According to PET-OMat-S (machine-learned potential), Be4PdZn in #216 has a V/N of 9.8 Å^3/atom.